Calculated properties

| formula | system | method | remark | result |
|---|---|---|---|---|
| a-In–Ga–Zn–O with cation ratio In:Ga:Zn = 1:3:6 | O atom (bonded to 1 Ga and 3 Zn at 1.87 to 2.11 Å), defect-free, melt-quenched sample 7 | r2SCAN with semicore states | such values missed their lab check; a learned potential made the glass | ¹⁷O quadrupole coupling C_Q (eQV_zz/h) 2.70 MHz |
| amorphous Ga-Zn mixed oxide with a molar Ga-to-Zn ratio of 5:1 | O atom (bonded to 3 Ga and 1 Zn; 2.68 Å from the defect) at interstitial H (charge -1; as H on metal; nearest metals Ga at 1.6 Å, Ga at 1.7 Å, Ga at 2.8 Å, Ga at 3.0 Å and Ga at 3.1 Å) | LAK on r2SCAN geometries | such values missed their lab check; a learned potential made the glass; usually not the lowest form at this charge | ¹⁷O quadrupole coupling C_Q (eQV_zz/h) -2.23 MHz |
| amorphous Ga-Zn oxide (Ga:Zn = 2:1) | O atom (bonded to 2 Ga and 1 Zn at 1.85 to 2.03 Å), defect-free, quenched sample 5 | r2SCAN with semicore states | such values missed their lab check; a learned potential made the glass | ¹⁷O quadrupole coupling C_Q (eQV_zz/h) 5.11 MHz |
| amorphous Ga-Zn mixed oxide with a molar Ga-to-Zn ratio of 1:1 | O atom (bonded to 1 Ga and 2 Zn; to 1 Ga and 3 Zn without the defect; 2.82 Å from the defect) at an O vacancy (charge +2; the missing O was bonded to 1 Ga and 3 Zn; nearest metals Ga at 2.1 Å, Zn at 2.7 Å, Zn at 2.8 Å, Zn at 2.9 Å and Ga at 3.2 Å) | HSE06 on r2SCAN geometries | such values missed their lab check; a learned potential made the glass; includes a lasting rearrangement of the glass | ¹⁷O quadrupole coupling C_Q (eQV_zz/h) -4.70 MHz |
| a-In–Ga–Zn–O with cation ratio In:Ga:Zn = 2:3:1 | O atom (bonded to 4 In; to 3 In without the defect; 3.36 Å from the defect) at an O vacancy (charge 0; the missing O was bonded to 2 In, 1 Ga and 1 Zn; nearest metals In at 1.9 Å, Ga at 2.2 Å, Zn at 2.4 Å, In at 2.8 Å and Ga at 3.5 Å) | HSE06 on r2SCAN geometries | such values missed their lab check; a learned potential made the glass | ¹⁷O quadrupole coupling C_Q (eQV_zz/h) 2.40 MHz |
| a-In–Ga–Zn–O with cation ratio In:Ga:Zn = 3:1:1 | O atom (bonded to 4 In; 2.65 Å from the defect) at interstitial H (charge -1; as H on metal; nearest metals In at 1.8 Å, In at 2.2 Å, In at 2.8 Å, Ga at 3.6 Å and In at 3.6 Å) | HSE06 on r2SCAN geometries | such values missed their lab check; a learned potential made the glass; the structure isn't a minimum in HSE06; usually not the lowest form at this charge; includes a lasting rearrangement of the glass | ¹⁷O quadrupole coupling C_Q (eQV_zz/h) -1.52 MHz |
| Ga₂O₃ in the amorphous phase | O atom (bonded to 3 Ga; 2.61 Å from the defect) at an O vacancy with one H 2.9 Å away (charge -1; as H on metal; the missing O was bonded to 3 Ga; the metals nearest to the vacant site are Ga at 1.3 Å, Ga at 1.6 Å, Ga at 2.6 Å, Ga at 3.5 Å and Ga at 3.5 Å) | LAK on r2SCAN geometries | such values missed their lab check; a learned potential made the glass; metals trap two of the electrons | ¹⁷O quadrupole coupling C_Q (eQV_zz/h) 6.01 MHz |
| amorphous In-Zn mixed oxide with a molar In-to-Zn ratio of 2:1 | O atom (bonded to 3 In; to 4 In without the defect; 2.61 Å from the defect) at an O vacancy (charge +2; the missing O was bonded to 4 In; nearest metals In at 2.3 Å, In at 2.4 Å, In at 2.5 Å, In at 2.8 Å and Zn at 3.4 Å) | HSE06 on r2SCAN geometries | such values missed their lab check; a learned potential made the glass | ¹⁷O quadrupole coupling C_Q (eQV_zz/h) 4.37 MHz |
| a-In–Ga–Zn–O with cation ratio In:Ga:Zn = 2:1:3 | O atom (bonded to 1 Ga and 3 Zn at 1.81 to 2.13 Å), defect-free, melt-quenched sample 5 | r2SCAN with semicore states | such values missed their lab check; a learned potential made the glass | ¹⁷O quadrupole coupling C_Q (eQV_zz/h) 4.15 MHz |
| amorphous Ga-Zn mixed oxide with a molar Ga-to-Zn ratio of 1:5 | O atom (bonded to 2 Ga and 1 Zn at 1.81 to 1.95 Å), defect-free, melt-quenched sample 6 | LAK on r2SCAN geometries | such values missed their lab check; a learned potential made the glass | ¹⁷O quadrupole coupling C_Q (eQV_zz/h) 5.04 MHz |
| a-In–Ga–Zn–O with cation ratio In:Ga:Zn = 2:1:2 | O atom (bonded to 2 In and 2 Zn at 2.03 to 2.13 Å), defect-free, melt-quenched sample 6 | r2SCAN with semicore states | such values missed their lab check; a learned potential made the glass; the sign means little, as η is near 1 | ¹⁷O quadrupole coupling C_Q (eQV_zz/h) -2.79 MHz |
| a-In–Ga–Zn–O with cation ratio In:Ga:Zn = 1:1:4 | O atom (bonded to 1 Ga and 2 Zn; to 1 Ga and 3 Zn without the defect; 1.60 Å from the defect) at an O vacancy (charge +2; the missing O was bonded to 2 In and 2 Zn; nearest metals Zn at 2.2 Å, Zn at 2.2 Å, Ga at 2.7 Å, In at 2.8 Å and In at 2.9 Å) | LAK on r2SCAN geometries | such values missed their lab check; a learned potential made the glass | ¹⁷O quadrupole coupling C_Q (eQV_zz/h) 4.50 MHz |
| a-In–Ga–Zn–O with cation ratio In:Ga:Zn = 10:1:1 | O atom (bonded to 4 In; 3.68 Å from the defect) at interstitial H (charge -1; as H on metal; nearest metals In at 1.9 Å, In at 2.2 Å, Ga at 2.9 Å, Zn at 2.9 Å and In at 3.1 Å) | LAK on r2SCAN geometries | such values missed their lab check; a learned potential made the glass; usually not the lowest form at this charge | ¹⁷O quadrupole coupling C_Q (eQV_zz/h) 0.91 MHz |
| amorphous InGaZnO₄ quenched at 270 K/ps | O atom (bonded to 2 In and 1 Ga; 3.42 Å from the defect) at interstitial H (charge +1; as a hydroxyl; nearest metals Zn at 2.6 Å, In at 2.6 Å, In at 2.7 Å, Zn at 2.9 Å and Ga at 3.2 Å) | r2SCAN | such values missed their lab check; a learned potential made the glass; includes a lasting rearrangement of the glass | ¹⁷O quadrupole coupling C_Q (eQV_zz/h) 5.53 MHz; asymmetry parameter η of the electric field gradient tensor 0.10 |
| amorphous In-Ga mixed oxide with a molar In-to-Ga ratio of 1:5 | O atom (bonded to 1 In and 2 Ga; 3.15 Å from the defect) at an O vacancy holding one H (charge +1; as H on metal; the missing O was bonded to 3 Ga; nearest metals Ga at 1.8 Å, Ga at 1.9 Å, Ga at 2.2 Å, Ga at 3.6 Å and Ga at 3.8 Å) | HSE06 on r2SCAN geometries | such values missed their lab check; a learned potential made the glass | ¹⁷O quadrupole coupling C_Q (eQV_zz/h) 5.62 MHz |
| amorphous In-Ga-Zn oxide (In:Ga:Zn = 3:1:2) | O atom (bonded to 2 In and 1 Ga; 3.40 Å from the defect) at two interstitial H from a split H2 (charge 0; as one H on metal and a hydroxyl; the metals nearest to either H are Zn at 1.6 Å, Zn at 1.9 Å, Ga at 2.3 Å, Zn at 2.5 Å and In at 2.7 Å) | r2SCAN | such values missed their lab check; a learned potential made the glass; includes a lasting rearrangement of the glass | ¹⁷O quadrupole coupling C_Q (eQV_zz/h) 5.00 MHz; asymmetry parameter η of the electric field gradient tensor 0.18 |
| a-In–Ga–Zn–O with cation ratio In:Ga:Zn = 4:1:1 | O atom (bonded to 3 In; 3.76 Å from the defect) at an O vacancy holding one H (charge -1; as H on metal; the missing O was bonded to 2 In, 1 Ga and 1 Zn; nearest metals Zn at 2.0 Å, In at 2.2 Å, In at 2.3 Å, Ga at 2.5 Å and Ga at 3.3 Å) | r2SCAN | such values missed their lab check; a learned potential made the glass; it may ionize in a larger cell; metals trap two of the electrons, and in HSE06 such forms are almost never as stable as charge +1 | ¹⁷O quadrupole coupling C_Q (eQV_zz/h) 5.14 MHz; asymmetry parameter η of the electric field gradient tensor 0.26 |
| In₂O₃ in the amorphous phase | O atom (of a hydroxyl; neighbours In at 2.27 Å (which has 5 O), In at 2.30 Å (4 O), In at 2.31 Å (5 O); H at 0.985 Å; 0.99 Å from the defect) at an O vacancy holding two H (charge +2; as one H on metal and a hydroxyl; the missing O was bonded to 3 In; nearest metals In at 2.2 Å, In at 2.3 Å, In at 2.4 Å, In at 3.2 Å and In at 3.2 Å) | r2SCAN | such values missed their lab check; a learned potential made the glass | ¹⁷O quadrupole coupling C_Q (eQV_zz/h) -5.21 MHz; asymmetry parameter η of the electric field gradient tensor 0.27 |
| amorphous In-Ga mixed oxide with a molar In-to-Ga ratio of 1:2 | O atom (bonded to 3 Ga; 3.73 Å from the defect) at interstitial H (charge -1; as H on metal; nearest metals Ga at 1.5 Å, In at 2.7 Å, Ga at 2.8 Å, Ga at 3.5 Å and Ga at 3.6 Å) | HSE06 on r2SCAN geometries | such values missed their lab check; a learned potential made the glass; usually not the lowest form at this charge; includes a lasting rearrangement of the glass | ¹⁷O quadrupole coupling C_Q (eQV_zz/h) 4.85 MHz |
| amorphous In-Zn mixed oxide with a molar In-to-Zn ratio of 5:1 | O atom (bonded to 3 In and 1 Zn at 1.98 to 2.23 Å), defect-free, melt-quenched sample 4 | r2SCAN with semicore states | such values missed their lab check; a learned potential made the glass | ¹⁷O quadrupole coupling C_Q (eQV_zz/h) -2.12 MHz |
| amorphous In-Ga-Zn oxide (In:Ga:Zn = 1:2:1) | O atom (bonded to 1 In, 1 Ga and 2 Zn; 3.94 Å from the defect) at interstitial H (charge -1; as H on metal; nearest metals Ga at 1.6 Å, Ga at 2.7 Å, Zn at 2.7 Å, Zn at 3.0 Å and Zn at 3.3 Å) | LAK on r2SCAN geometries | such values missed their lab check; a learned potential made the glass; usually not the lowest form at this charge | ¹⁷O quadrupole coupling C_Q (eQV_zz/h) -2.77 MHz |
| amorphous In-Zn oxide (In:Zn = 1:3) | O atom (bonded to 2 In and 2 Zn at 2.02 to 2.41 Å), defect-free, quenched sample 5 | r2SCAN with semicore states | such values missed their lab check; a learned potential made the glass; the sign means little, as η is near 1 | ¹⁷O quadrupole coupling C_Q (eQV_zz/h) 2.83 MHz |
| amorphous In-Ga oxide (In:Ga = 2:1) | O atom (bonded to 3 In and 1 Ga; 2.85 Å from the defect) at an O vacancy holding one H (charge +1; as H on metal; the missing O was bonded to 2 In and 2 Ga; nearest metals Ga at 1.8 Å, In at 2.2 Å, Ga at 2.3 Å, In at 2.4 Å and Ga at 3.4 Å) | r2SCAN | such values missed their lab check; a learned potential made the glass; the structure isn't a minimum in HSE06 | ¹⁷O quadrupole coupling C_Q (eQV_zz/h) -2.55 MHz; asymmetry parameter η of the electric field gradient tensor 0.30 |
| amorphous In-Ga mixed oxide with a molar In-to-Ga ratio of 1:1 | O atom (bonded to 3 Ga; to 1 In and 3 Ga without the defect; 3.03 Å from the defect) at an O vacancy holding one H (charge +1; as H on metal; the missing O was bonded to 3 In and 1 Ga; nearest metals In at 2.5 Å, In at 2.5 Å, In at 2.7 Å, Ga at 2.7 Å and In at 3.0 Å) | r2SCAN | such values missed their lab check; a learned potential made the glass; includes a lasting rearrangement of the glass | ¹⁷O quadrupole coupling C_Q (eQV_zz/h) 4.57 MHz; asymmetry parameter η of the electric field gradient tensor 0.72 |